Computed values

Q: What does PBEsol ΔSCF on r2SCAN+rVV10 geometries give for a surface Si atom (bonded to 3 N, and to N of the adsorbate; 0.4 Å below the adsorbate-free surface's top heavy atom) beside intact adsorbed N2 on pristine β-Si$_3$N$_4$(0001) (coverage 0.67 per nm²) (remark: its lab check passed, but had no case like this; the surface is metastable, as it has a lower form)?
A: The core-level Si 2p3/2 binding energy (from the vacuum level of the adsorbate-free surface, calibrated to one measured line) is 107.42 eV and the core-level Si 2p3/2 binding-energy shift (relative to the substrate's own line) is 0.69 eV.

Task: estimate the r2SCAN ΔSCF on r2SCAN+rVV10 geometries result for a surface Si atom (bonded to 4 O, and to Co of the adsorbate; 1.5 Å below the adsorbate-free surface's top heavy atom) beside intact adsorbed CoCp(CO)2 on dried a-SiO$_2$ with strained, exposed Si atoms and 1.4 free OH groups per nm² (coverage 0.69 per nm²) (remark: its lab check passed, but had no case like this; one small patch, and a learned potential made the glass; the surface is metastable, as it has a lower form; at best metastable, as a reacted form is lower).
Answer: core-level Si 2p3/2 binding energy (from the vacuum level of the adsorbate-free surface, calibrated to one measured line) 108.89 eV, core-level Si 2p3/2 binding-energy shift (relative to the substrate's own line) 0.08 eV, initial-state part of the Si 2p3/2 shift (relative to the substrate's own line) 0.90 eV and final-state (screening) part of the Si 2p3/2 shift (relative to the substrate's own line) -0.82 eV

Task: estimate the PBEsol ΔSCF on r2SCAN+rVV10 geometries result for a Si atom (bonded to 3 Cl and Si, and to N of the surface) of intact adsorbed Si2Cl6 on Si(100)-(2×1), with one NH2 and one H on each dimer, and every NH2 on the same side of the row (coverage 0.85 per nm²) (remark: its lab check passed, but had no case like this).
Answer: core-level Si 2p3/2 binding energy (from the vacuum level of the adsorbate-free surface, calibrated to one measured line) 106.52 eV and core-level Si 2p3/2 binding-energy shift (relative to the substrate's own line) 3.13 eV

Q: What does r2SCAN ΔSCF on r2SCAN+rVV10 geometries give for a surface Si atom (bonded to Si and 2 Ge, and to In of the adsorbate; 0.4 Å below the adsorbate-free surface's top heavy atom) beside reacted InMe3 (split into CH3In (on Ge and Si), CH3 (on Ge) and CH3 (on Si)) on bare Si0.5Ge0.5(100), with buckled dimers (p(2×2)) (coverage 0.82 per nm²) (remark: its lab check passed, but had no case like this; one random arrangement of the alloy; other products may be lower)?
A: The core-level Si 2p3/2 binding energy (from the vacuum level of the adsorbate-free surface, calibrated to one measured line) is 104.09 eV, the core-level Si 2p3/2 binding-energy shift (relative to the substrate's own line) is -0.12 eV, the initial-state part of the Si 2p3/2 shift (relative to the substrate's own line) is -0.03 eV and the final-state (screening) part of the Si 2p3/2 shift (relative to the substrate's own line) is -0.09 eV.